MS2 run on WIr2 (Cmcm), fixed WNi2 cell finished: DOS within ~0.2 eV of EF = 0.544 states/eV per atom
DFT-r2SCAN run on InAl3Sb2As2 (P3m1) finished: D_calc = 4.465 g/cc, mean nearest-neighbour distance = 2.578 Å, unit-cell parameter a = 4.242 Å, lattice parameter c = 14.06 Å, average nearest-neighbor distance at the 4-coordinate Sb site = 2.674 Å
PET-OMat-S (machine-learned potential) run on Mg2CuGaSe4 (I-42m), +2.4% uniaxial deformation along [110] finished: E_strained − E_unstrained = 2.556 meV atom⁻¹, axial stress under uniaxial loading (tensile positive) = 1.338 GPa
DFT-r2SCAN run on Cs2NaLi3F6 (C2) finished: D_calc = 4.055 g/cc, mean nearest-neighbour distance = 2.102 Å, unit-cell parameter a = 5.787 Å, b lattice parameter = 10.37 Å, lattice parameter c = 5.783 Å, β (conventional cell) = 90.24 degrees